Formula & Space group & System & Theory & Remark & Result \\
\hline
ruthenium rhodium aluminum silicide RuRhAlSi & F-43m & (110) surface plane, thickness t = 10.4 Å & HSE06 hybrid DFT & doubtful: it includes the strain energy of another functional's geometry & surface energy γ 1.77 J m⁻² \\
MnPt2Se6 & C2/m & - & rVV10 & - & Hill-averaged shear modulus G$_H$ 15.31 GPa; Young's modulus (Voigt–Reuss–Hill average) 40.28 GPa; maximum atom-resolved spin moment 3.062 Bohr magnetons; Hill-averaged Poisson ratio 0.315 \\
La-Ag-Zn compound LaAgZn$_2$ & Fm-3m & - & vdW-DF3-opt2 & - & electronic density of states near the Fermi level (within about 0.4 eV) 0.473 states/eV per atom \\
ruthenium zinc antimonide Ru$_9$Zn$_7$Sb$_8$ & Fm-3m & Ge at the Sb position (Ge$_{\mathrm{Sb}}$) (4-fold site), on 1 of 8 sublattice sites & r2SCAN meta-GGA & - & substitution energy E$_{sub}$ 0.59 eV \\
ordered Nb$_2$WSi$_{0.5}$Ge$_{1.5}$ & Amm2 & - & r2SCAN meta-GGA & - & compression modulus 210 GPa \\
Ag2In & Pnma & (010) surface, 8.4 Å film & HSE06 hybrid DFT & doubtful: it includes the strain energy of another functional's geometry & surface energy γ 0.76 J m⁻² \\
magnesium platinum silicide Mg$_2$Pt$_3$Si & R-3m & Ca at the Mg position (Ca$_{\mathrm{Mg}}$), on 1 of 8 sublattice sites & r2SCAN meta-GGA & - & substitution energy E$_{sub}$ -0.52 eV \\
lithium calcium antimonide LiCaSb & Pnma & (001) surface plane, thickness t = 4.1 Å & HSE06 hybrid DFT & - & ionization energy 3.61 eV \\
tin platinum selenide SnPt$_2$Se$_6$ & - & In at the Sn position (In$_{\mathrm{Sn}}$) in a sheet, on 1 of 4 sublattice sites & vdW-DF-cx & - & electron work function 5.91 eV \\
U-Co-Pt-Sn compound U$_2$CoPtSn & Pmc2$_1$ & - & DFT (PBEsol) & - & total magnetic moment per atom 0.49 μB per atom \\
thallium copper sulfide TlCuS & P4/nmm & N at the S position (N$_{\mathrm{S}}$), on 1 of 8 sublattice sites & HSE06 hybrid DFT & doubtful: it includes the strain energy of another functional's geometry & substitution energy E$_{sub}$ 4.05 eV \\
Mg2AuGaSe4 & I-42m & - & DFT-LDA & - & computed band-gap energy 0.65 eV \\